DFT results

Within LAK ΔSCF on r2SCAN geometries, a Zn atom (neighbours O at 1.90, 1.92, 1.95 and 2.12 Å; nearest metal Zn at 2.82 Å; 2.53 Å from the defect) at interstitial H (charge +1; as a hydroxyl; nearest metals Zn at 2.4 Å, Zn at 2.5 Å, In at 2.6 Å, Ga at 2.9 Å and In at 3.0 Å) in amorphous InGaZnO4 generated with a cooling rate of 3 K/ps (remark: not checked against measurements; a learned potential made the glass; includes a lasting rearrangement of the glass; without the cell's charged background, about 0.2 eV higher per unit of positive charge) is found to have a zinc 2p core-level binding energy minus its mean value in the film without defects of 0.25 eV. A Zn atom (neighbours O at 1.96, 1.98, 2.06 and 2.06 Å; nearest metal Zn at 3.08 Å; 2.13 Å from the defect) at an O vacancy (charge +2; the missing O was bonded to 1 In, 1 Ga and 2 Zn; nearest metals Zn at 1.7 Å, Zn at 2.1 Å, Ga at 2.3 Å, In at 2.7 Å and Zn at 3.1 Å) in a-InGaZnO (In:Ga:Zn = 1:1:4) was studied in HSE06 ΔSCF on r2SCAN geometries (remark: not checked against measurements; a learned potential made the glass; without the cell's charged background, about 0.2 eV higher per unit of positive charge), where its zinc 2p core-level binding energy minus its mean value in the film without defects equals 0.59 eV. A Zn atom (neighbours O at 1.94, 1.95, 1.95 and 2.06 Å; nearest metal Ga at 3.10 Å; 2.58 Å from the defect) at interstitial H (charge +1; as a hydroxyl; nearest metals Zn at 2.5 Å, In at 2.5 Å, Ga at 2.5 Å, Zn at 2.6 Å and In at 2.7 Å) in a-InGaZnO (In:Ga:Zn = 1:3:2) was studied in r2SCAN ΔSCF (remark: not checked against measurements; a learned potential made the glass; without the cell's charged background, about 0.2 eV higher per unit of positive charge), where its zinc 2p core-level binding energy minus its mean value in the film without defects equals 0.17 eV. A Zn atom (neighbours O at 1.89, 1.93 and 1.99 Å; H at 1.81 Å; nearest metal Zn at 3.01 Å; 1.76 Å from the defect) at an O vacancy holding one H (charge -1; as H on metal; the missing O was bonded to 4 Zn; nearest metals Zn at 1.8 Å, Zn at 1.8 Å, Zn at 2.2 Å, Zn at 2.7 Å and Zn at 3.3 Å) in amorphous Ga-Zn-O with Ga:Zn = 1:5 was studied in LAK ΔSCF on r2SCAN geometries (remark: not checked against measurements; a learned potential made the glass; metals trap two of the electrons, and in HSE06 such forms are almost never as stable as charge +1; without the cell's charged background, about 0.2 eV higher per unit of positive charge), where its zinc 2p core-level binding energy minus its mean value in the film without defects equals 0.31 eV. A Zn atom (neighbours O at 2.00, 2.02, 2.12 and 2.39 Å; H at 1.62 Å; nearest metal Zn at 2.81 Å; 1.62 Å from the defect) at an O vacancy holding two H (charge 0; as two H on metals; the missing O was bonded to 1 In and 3 Zn; nearest metals Zn at 2.1 Å, Zn at 2.1 Å, Zn at 2.3 Å, In at 2.3 Å and Zn at 3.2 Å) in amorphous In-Zn oxide (In:Zn = 1:3) was studied in HSE06 ΔSCF on r2SCAN geometries (remark: not checked against measurements; a learned potential made the glass), where its zinc 2p core-level binding energy minus its mean value in the film without defects equals 0.33 eV. Within r2SCAN ΔSCF, a Zn atom (neighbours O at 1.97, 1.98 and 2.12 Å; H at 1.60 Å; nearest metal Zn at 2.59 Å; 1.6 Å from the defect) at interstitial H (charge -1; as H on metal; nearest metals Zn at 1.6 Å, Zn at 1.7 Å, In at 2.7 Å, In at 3.4 Å and Ga at 3.6 Å) in a-InGaZnO (In:Ga:Zn = 5:1:6) (remark: not checked against measurements; a learned potential made the glass; usually not the lowest form at this charge; includes a lasting rearrangement of the glass; without the cell's charged background, about 0.2 eV higher per unit of positive charge) is found to have a zinc 2p core-level binding energy minus its mean value in the film without defects of 0.19 eV. A Zn atom (neighbours O at 1.93, 1.99 and 2.17 Å; H at 1.60 Å; nearest metal Ga at 2.82 Å; 1.6 Å from the defect) at an O vacancy holding one H (charge -1; as H on metal; the missing O was bonded to 2 In, 1 Ga and 1 Zn; nearest metals Zn at 1.9 Å, In at 2.0 Å, In at 2.5 Å, Ga at 2.6 Å and Zn at 3.2 Å) in amorphous In-Ga-Zn oxide (In:Ga:Zn = 2:1:2) was studied in r2SCAN ΔSCF (remark: not checked against measurements; a learned potential made the glass; metals trap two of the electrons, and in HSE06 such forms are almost never as stable as charge +1; without the cell's charged background, about 0.2 eV higher per unit of positive charge), where its zinc 2p core-level binding energy minus its mean value in the film without defects equals 0.56 eV. A Zn atom (neighbours O at 2.03, 2.06, 2.14 and 2.16 Å; H at 1.64 Å; nearest metal Zn at 2.62 Å; 1.64 Å from the defect) at interstitial H (charge -1; as H on metal; nearest metals Zn at 1.6 Å, Zn at 1.7 Å, Zn at 2.7 Å, Zn at 2.7 Å and Zn at 2.8 Å) in amorphous In-Zn-O with In:Zn = 1:5 was studied in LAK ΔSCF on r2SCAN geometries (remark: not checked against measurements; a learned potential made the glass; usually not the lowest form at this charge; without the cell's charged background, about 0.2 eV higher per unit of positive charge), where its zinc 2p core-level binding energy minus its mean value in the film without defects equals 0.16 eV. Within PBEsol ΔSCF on HSE06 geometries, a Zn atom (bonded to 4 O at 1.90 to 2.08 Å; 3.9 Å into the amorphous InGa3Zn2O8 from the interface) in a stack of a-Al2O3/a-InGa3Zn2O8 stack (remark: atoms' shifts narrowly missed their lab check; one small model of the interface) is found to have a Zn 2p XPS peak shift towards higher binding energy from the average position inside the amorphous InGa3Zn2O8 of 0.41 eV, a ΔEB(Zn 2p, initial state) relative to the amorphous InGa3Zn2O8 interior mean of 0.46 eV and an electronic relaxation contribution to the Zn 2p BE shift from the average over interior zinc atoms of the amorphous InGa3Zn2O8 of -0.05 eV. A Zn atom (neighbours O at 1.96, 1.99, 2.01 and 2.09 Å; nearest metal Zn at 3.03 Å) in amorphous In-Zn oxide (In:Zn = 1:2) (defect-free, quenched sample 1) was studied in HSE06 ΔSCF on r2SCAN geometries (remark: not checked against measurements; a learned potential made the glass), where its zinc 2p core-level binding energy minus its mean value in the film without defects equals 0.07 eV. Within HSE06 ΔSCF, a Zn atom (bonded to 3 O at 1.94 to 2.00 Å and 1 In at 2.75 Å; 2.1 Å from the defect's centre; 1.5 Å into the amorphous In3GaZn2O8 from the interface) at an O vacancy with added 2 H (charge +2; 2.0 Å into the amorphous In3GaZn2O8 from the interface) in a stack of a-Al2O3/a-In3GaZn2O8 stack (remark: atoms' shifts narrowly missed their lab check; one small model of the interface; includes a wider rearrangement of the stack; the passivant doesn't stay bonded at the defect) is found to have a ΔBE(Zn 2p) vs. the interior mean of defect-free amorphous In3GaZn2O8 of 0.61 eV. Within r2SCAN ΔSCF, a Zn atom (with a share of the trapped electrons; neighbours O at 1.93, 1.97 and 2.10 Å; nearest metal Zn at 2.44 Å; 2.42 Å from the defect) at interstitial H (charge -1; as a hydroxyl; nearest metals Ga at 2.4 Å, Zn at 2.4 Å, Zn at 2.7 Å, Zn at 3.1 Å and Zn at 3.2 Å) in amorphous Ga-Zn-O with Ga:Zn = 1:1 (remark: not checked against measurements; a learned potential made the glass; metals trap two of the electrons, and in HSE06 such forms are almost never as stable as charge +1; includes a lasting rearrangement of the glass; without the cell's charged background, about 0.2 eV higher per unit of positive charge) is found to have a zinc 2p core-level binding energy minus its mean value in the film without defects of 0.30 eV. Within r2SCAN ΔSCF on HSE06 geometries, a Zn atom (bonded to 4 O at 1.96 to 2.02 Å; 2.2 Å from the defect's centre; 1.5 Å into the amorphous In3GaZn2O8 from the interface) at an O vacancy (charge +2; 1.6 Å into the amorphous In3GaZn2O8 from the interface) in a stack of a-HfO2/a-In3GaZn2O8 stack (remark: atoms' shifts narrowly missed their lab check; one small model of the interface; includes a wider rearrangement of the stack) is found to have a change in the same atom's Zn 2p binding energy on introducing the defect of 0.70 eV. Within r2SCAN ΔSCF, a Zn atom (neighbours O at 1.94, 1.95 and 1.97 Å; H at 1.78 Å; nearest metal Zn at 2.97 Å; 1.78 Å from the defect) at an O vacancy holding two H (charge 0; as two H on metals; the missing O was bonded to 2 In and 2 Zn; nearest metals In at 2.1 Å, Zn at 2.2 Å, Zn at 2.3 Å, In at 2.3 Å and Zn at 3.3 Å) in amorphous In-Zn-O with In:Zn = 2:1 (remark: not checked against measurements; a learned potential made the glass) is found to have a zinc 2p core-level binding energy minus its mean value in the film without defects of 0.09 eV. Within HSE06 ΔSCF on r2SCAN geometries, a Zn atom (neighbours O at 1.95, 1.97, 1.98 and 2.00 Å; nearest metal Zn at 2.64 Å) in a-InGaZnO (In:Ga:Zn = 1:1:2) (defect-free, melt-quenched sample 6) (remark: not checked against measurements; a learned potential made the glass) is found to have a zinc 2p core-level binding energy minus its mean value in the film without defects of -0.31 eV.